Formula & Case & Theory & Remark & (-1/-2) charge transition level above the a-In$_{3}$GaZn$_{2}$O$_{8}$ VBM [eV] \\
\hline
Zn on Hf's site near the interface of amorphous HfO2 on amorphous In3GaZn2O8 & 0.1 Å into the amorphous In3GaZn2O8 from interface 1, at a site bonded to 6 O & HISS & one site in one model; a metastable level in HSE06; the same calculation in HSE06 missed its lab check & 1.43 \\